Simulation summary

GaO4Rh (I4_1md, No. 109) by PBEsol => enthalpy of formation -1.18 eV atom⁻¹
AgHfZn (P-6m2, No. 187) by r²SCAN => enthalpy of formation -0.09 eV atom⁻¹
FrGaS2 (C2/c, No. 15) by PET-MAD-S 1.6+D3(BJ) (machine-learned potential) => enthalpy of formation -1.28 eV atom⁻¹
ordered PbSe0.5Te0.5 (I4_1/amd, No. 141) by r²SCAN => enthalpy of formation -0.57 eV atom⁻¹
Cl4ORuTl (C2/m, No. 12) by HSE06 (remark: doubtful: it includes the strain energy of another functional's geometry) => enthalpy of formation -0.70 eV atom⁻¹
Al2C (P-3m1, No. 164) by PET-OMat-S (machine-learned potential) => enthalpy of formation -0.03 eV atom⁻¹
AlAuLa (Imm2, No. 44) by PBEsol => enthalpy of formation -0.75 eV atom⁻¹
ordered FrCl0.4I0.6 (C2/m, No. 12) by SOGGA => enthalpy of formation -1.69 eV atom⁻¹
AlCoNbNi (F-43m, No. 216) by HSE06 (remark: doubtful: it includes the strain energy of another functional's geometry) => enthalpy of formation -0.49 eV atom⁻¹
AsP2Se6Sn6 (C2/m, No. 12) by OFR2 (remark: doubtful: it includes the strain energy of another functional's geometry) => enthalpy of formation -0.27 eV atom⁻¹
AgAu2Ca4Pd (R-3m, No. 166) by optPBE-vdW (remark: doubtful: it includes the strain energy of another functional's geometry) => enthalpy of formation -0.73 eV atom⁻¹
Ag2PdSn (P-6m2) by PBEsol => enthalpy of formation 0.08 eV atom⁻¹
Co4NiIn5 (P4/mmm) by r²SCAN (remark: doubtful) => enthalpy of formation 0.11 eV atom⁻¹
OPb4Sb2 (I4mm, No. 107) by LAK (remark: doubtful: it includes the strain energy of another functional's geometry) => enthalpy of formation -0.30 eV atom⁻¹
Ta3Cr2Mn (Cmmm) by RPA@r2SCAN => enthalpy of formation -0.10 eV atom⁻¹
BiSb4Sn5 (I4/mmm, No. 139) by r²SCAN => enthalpy of formation 0.05 eV atom⁻¹
Ru2CoAl2 (I4/mmm) by HSE06 (remark: doubtful: it includes the strain energy of another functional's geometry) => enthalpy of formation -0.51 eV atom⁻¹
Au2BaGaMg (I-4m2, No. 119) by r2SCAN+SOC (remark: doubtful: it includes the strain energy of another functional's geometry) => enthalpy of formation -0.66 eV atom⁻¹
La6RhTe2 (P-62m) by HSE06 (remark: doubtful: it includes the strain energy of another functional's geometry) => enthalpy of formation -1.04 eV atom⁻¹
BiNbO4 (P-1) by HSE06 => enthalpy of formation -2.13 eV atom⁻¹
MoS6WZr (Cm, No. 8) by r2SCAN+D3(BJ) => enthalpy of formation -1.17 eV atom⁻¹
AgGa3La2Pd3Pt (Cm, No. 8) by r²SCAN (remark: doubtful: it includes the strain energy of another functional's geometry) => enthalpy of formation -0.81 eV atom⁻¹
O3ReSr (C2/m, No. 12) by HSE06 (remark: doubtful: it includes the strain energy of another functional's geometry) => enthalpy of formation -2.16 eV atom⁻¹
FeSbV (P6_3/mmc, No. 194) by r²SCAN => enthalpy of formation 0.19 eV atom⁻¹
CaCuGe2Pt (I-4m2, No. 119) by PET-OMAD-S (machine-learned potential) => enthalpy of formation -0.59 eV atom⁻¹
LaPdRhSi2 (I-4m2, No. 119) by r2SCAN+SOC (remark: doubtful: it includes the strain energy of another functional's geometry) => enthalpy of formation -0.99 eV atom⁻¹
Ag4Pd5 (I4/mmm, No. 139) by HSE06 (remark: doubtful: it includes the strain energy of another functional's geometry) => enthalpy of formation -0.10 eV atom⁻¹
Nb4GaSb2 (I4/mcm) by HSE06 (remark: doubtful: it includes the strain energy of another functional's geometry) => enthalpy of formation -0.45 eV atom⁻¹
rubidium iodate (Pmn2_1, No. 31) by PBEsol (remark: doubtful: two programs disagree under PBEsol) => enthalpy of formation -1.07 eV atom⁻¹
In4MgMnS5Se3 (Cm, No. 8) by PBEsol => enthalpy of formation -0.64 eV atom⁻¹
Mg2GeO4 (Pnma) by OFR2 (remark: doubtful: it includes the strain energy of another functional's geometry) => enthalpy of formation -2.39 eV atom⁻¹
GePt2Se2Sn (P2_1, No. 4) by PBEsol => enthalpy of formation -0.58 eV atom⁻¹